diamond cubic Si in Fd-3m, Ga on Si's site next to S on Si's site, charge 0, spin 1/2, about C3v symmetry, nucleus: Si with 4 Si at 2.35 to 2.36 Å, 3.86 Å from the atom with the most spin, mean of 3 alike by DD-PBE0 on HSE06 geometries (remark: probably depends on the cell's size; the isotropic part lacks core polarization) => isotropic ²⁹Si hyperfine coupling a -9.78 MHz, axial ²⁹Si hyperfine coupling b (A∥ = a + 2b) -0.60 MHz
4H-SiC, complex of substitutional scandium on the silicon site and fluorine in an interstitial position, 4H polytype, charge +1, spin 1/2, on the quasi-cubic site of Si, about Cs symmetry, nucleus: Si with 4 C at 1.87 to 1.89 Å, 1.87 Å from the atom with the most spin, mean of 2 alike by PBEsol on HSE06 geometries (remark: the isotropic part lacks core polarization) => isotropic ²⁹Si hyperfine coupling a 16.0 MHz, axial ²⁹Si hyperfine coupling b (A∥ = a + 2b) -0.76 MHz